First-principles data

Compound  System  Method  Calculated energy gap [eV]
MoTe2  2D sheet  HSE06  1.6